| Compound | Space group | Case | experimental value | Method | Calculated bandgap [eV] |
|---|---|---|---|---|---|
| Ti2WAl(110) surface | P4/mmm, #123 | 6.8 Å film | - | PBEsol | 0.00 |
| GaAlAsSb | Pmc21 | - | - | HSE06 | 0.89 |
| yttrium tantalate(110) surface | I4_1md, #109 | 12.2 Å film | bulk YTaO4 (phase not stated): optical gap = 5.0 eV (luminescence excitation spectrum) | HSEsol | 5.01 |
| CuAgHPS4 | P1 | - | - | r2SCAN | 1.97 |